Simulation summary

DFT (r2SCAN) predicts that YFe11Al [P4/nmm] has a total magnetic moment per atom of 2.2 μB/atom.